DFT results

Q: What does r2SCAN+rVV10 give for the band of the symmetric N-H stretch of weakly hydrogen-bonded NH2 bonded to Hf and Si (one mode per cell) at the reacting site after the step N-H* + Hf(NMe2)4 → N-Hf(NMe2)3* + HNMe2 on β-Si3N4(0001) with 6.0 NH2 and 6.0 NH per nm² (1.5 nm² cell) (remark: not checked against measurements; the product may have lower forms)?
A: The IR band intensity per simulation cell (electric field along the surface normal) is 0.0 km/mol.

Task: estimate the DFT-PBEsol result for the band of the O-H stretch of hydrogen-bonded OH bonded to Hf and Si (one mode per cell) at the reacting site before the step O-HfI3* + H → O-HfI2* + HI (earlier: HfI4 binds at O-H and loses I as HI) on hydroxylated (101) face of α-cristobalite SiO<sub>2</sub> with 4.9 OH nm⁻² present as single silanols (1.6 nm² surface cell) (remark: not checked against measurements; rough, from few k-points).
Answer: infrared intensity per cell, sum of the two in-plane polarizations 900 km/mol

Task: estimate the r2SCAN+rVV10 result for the band of the O-H stretch of weakly hydrogen-bonded OH bonded to three La (the higher in wavenumber of 2 such; one mode per cell) on La<sub>2</sub>O<sub>3</sub>(0001) (hexagonal, hydroxylated, 10.0 OH/nm²) (1.2 nm² surface cell) (remark: not checked against measurements; one of several forms of this termination).
Answer: IR band intensity per simulation cell (electric field along the surface normal) 6.1 km/mol

Task: estimate the rev-vdW-DF2 result for the band of the symmetric Ti-O stretch of O bonded to three Ti (mixed with the symmetric Ti-O stretch of OH bonded to three Ti; the higher in wavenumber of 2 such; one mode per cell) on TiN(111) surface with a complete O layer in place of the next N layer and H on a third of the O atoms (0.9 nm² surface cell) (remark: not checked against measurements; an idealized termination).
Answer: IR band intensity per simulation cell (electric field along the surface normal) 81 km/mol

Task: estimate the DFT-PBEsol result for the band of the rock of CH3 bonded to C (mixed with the skeletal bend at CH bonded to two C and N; skeletal bend at N bonded to two C and two Mo; the 6th highest in wavenumber of 8 such; one mode per cell) at the reacting site after the step SiH3(NiPr2) → SiH3* + NiPr2* on bare Mo(110) (1.1 nm² cell) (remark: not checked against measurements; the product may have lower forms).
Answer: IR band intensity per simulation cell (electric field along the surface normal) 0.0 km/mol

Q: What does DFT-PBEsol give for the band of the antisymmetric N-C stretch of CH3 bonded to N (mixed with the rock of CH3 bonded to N; one mode per cell) at the reacting site after the step SiMe3(NMe2) → SiMe3* + NMe2* on (-111)-oriented monoclinic HfO<sub>2</sub> with a bare surface (1.3 nm² surface cell) (remark: not checked against measurements; the product may have lower forms)?
A: The IR band intensity per simulation cell (electric field along the surface normal) is 0.3 km/mol.

Task: estimate the DFT-PBEsol result for the band of the O-H stretch of OH bonded to Si (2 modes per cell) at the reacting site before the step O-H* + Hf(NMe2)4 → O-Hf(NMe2)3* + HNMe2 on Si<sub>0.5</sub>Ge<sub>0.5</sub>(100) decorated with OH on each dimer's Si atom and H on its Ge atom, zigzag along the row (1.2 nm² surface cell) (remark: not checked against measurements; one random arrangement of the alloy).
Answer: IR band intensity per simulation cell (electric field along the surface normal) 31 km/mol

Q: What does r2SCAN+rVV10 give for the band of the antisymmetric Si-C stretch of CH3 bonded to Si (mixed with the rock of CH3 bonded to Si; one mode per cell) at the reacting site after the step O-H* + SiMe3(NMe2) → O-SiMe3* + HNMe2 on hydroxylated cubic bixbyite In<sub>2</sub>O<sub>3</sub>(111) at a bridging OH coverage of 3.4 per nm² (1.8 nm² surface cell) (remark: not checked against measurements; noisy force constants; the product may have lower forms)?
A: The IR band intensity per simulation cell (electric field along the surface normal) is 0.0 km/mol.